CsBiBe2Br8 [R-3, No. 148]; r²SCAN+SOC; valence-band spin splitting 0.00 meV; valence-band spin-splitting constant 0.00 eV Å; spin-splitting energy ΔE (CB) 0.00 meV; conduction band spin splitting parameter α_c 0.00 eV Å